{"formula": "Mg2 Na1 P2 Rb1", "sg": "P4mm, #99", "xc": "hybrid DFT (HSE06)", "calculated max. energy gap near EF [eV]": 1.913, "calculated ε(lowest unoccupied) − ε(highest occupied) [eV]": 1.913}
{"formula": "Cd4 Hg1 Se2 Te3(010)", "sg": "R3m, #160", "case": "6.7 Å thick film", "xc": "r²SCAN+D3(BJ)", "remark": "doubtful: it includes the strain energy of another functional's geometry", "E_surf [J/m2]": 0.38}